Calculated properties

C at the bcc Mo Σ5 (210)[001] symmetric tilt GB, solute concentration at the boundary of 1 atom/0.89 nm² by PBEsol (remark: only its sign in r2SCAN was checked against measurements) → Rice-Wang change in the work of separation per solute atom (negative if embrittling) (solute left where the cleavage finds it) 0.19 eV